First-principles data

Compound; System; Method; Remark; Defect charge q stable over the whole Si0.75Ge0.25 bandgap [e]
a Si dangling bond (backed by two Si and one O) with added Cl near the interface of SiO2 on Si0.75Ge0.25(001) strained to Si; 0.8 Å into the Si0.75Ge0.25 from interface 2; HISS; "one site in one model; shallow levels aren't counted; a lower structure may be missing"; 0.00